With r²SCAN+rVV10, we obtain for the (100) surface of In7AlP8 in F-43m (terminated by a half layer of In over 4 P, from the bulk band edges) an IP of 4.96 eV. With DFT-HSE06, we obtain for the (210) surface of Ba2ZrTiO6 in Fm-3m (terminated by a half layer of Ba2O2 over ZrTiO4, from the bulk band edges) an IP of 6.57 eV. With DFT-HSE06, we obtain for the (0001) surface of LiSrP in P63/mmc (terminated by a half layer of LiP over Sr, from the bulk band edges) an IP of 4.30 eV. Calculations on the (010) surface of CuMgInTe3 in Cm (terminated by CuMgInTe3 over CuMgInTe3, from the bulk band edges) with DFT-HSE06 yield an IP of 5.31 eV. With DFT-HSE06, we obtain for the (30-1) surface of Mg2TeSe in Cm (ending in Mg over Mg2Te2Se2, from the bulk band edges) an IP of 6.28 eV. With DFT-r2SCAN, we obtain for the (101) surface of chalcopyrite CuGaS2 in I-42d (ending in S over Ga, S and Ga, from the bulk band edges) an IP of 5.40 eV. With DFT-r2SCAN, we obtain for the (105) surface of Ba3In2O5F2 in I4/mmm (ending in half a plane of BaIn2O2 over Ba, from the bulk band edges) an IP of 3.40 eV. With r²SCAN+rVV10, we obtain for the (001) surface of Mg4Te3Se in P-4m2 (ending in half a plane of Mg over Te, Mg, Te, Mg and Se, from the bulk band edges) an IP of 5.87 eV. Calculations on the (010) surface of SmCuS2 in P21/c (terminated by Sm over S, from the bulk band edges) with DFT-r2SCAN (remark: 4f levels left out) yield an IP of 3.47 eV. Calculations on the (310) surface of columbite-type ZnV2O6 (terminated by 3 O over ZnV2, from the bulk band edges) with DFT-r2SCAN yield an IP of 8.63 eV. With DFT-HSE06, we obtain for the (10-10) surface of hexagonal BaAl2O4 in P63 (ending in Ba4O4 over O, from the bulk band edges) an IP of 5.83 eV. With DFT-HSE06, we obtain for the (100) surface of half-Heusler YNiSb (terminated by YSb over Ni, from the bulk band edges) an IP of 3.41 eV. With r²SCAN+rVV10, we obtain for the (001) surface of Pr4N2Te3 in Pnma (terminated by Te over Pr, from the bulk band edges) (remark: 4f levels left out) an IP of 4.24 eV. Calculations on the (010) surface of ScInTe3 in Cmc21 (terminated by Te over Te and In, from the bulk band edges) with r²SCAN+rVV10 yield an IP of 5.36 eV. Calculations on the (100) surface of Ba4Si2Te5Se3 in P1 (terminated by a half layer of Se over Ba2SiTe2, from the bulk band edges) with r²SCAN+rVV10 yield an IP of 5.35 eV. Calculations on the (100) surface of Sr3SiO5 in P4/ncc (terminated by Sr over O, from the bulk band edges) with DFT-r2SCAN yield an IP of 3.72 eV.